First-principles data

1. γ-SnCu3 (space group Fm-3m): r2SCAN meta-GGA plasma frequency 7.90 eV, rms Fermi velocity 12.7 ×10⁵ m/s, resistivity times mean free path 10.1 ×10⁻¹⁶ Ω m²
2. ScW2Mo8 (space group C2/m): r2SCAN meta-GGA plasma frequency 5.33 eV, rms Fermi velocity 5.87 ×10⁵ m/s, resistivity times mean free path 10.9 ×10⁻¹⁶ Ω m², lowest plasma frequency 4.62 eV, highest plasma frequency 5.66 eV, resistivity times mean free path along best axis 9.84 ×10⁻¹⁶ Ω m²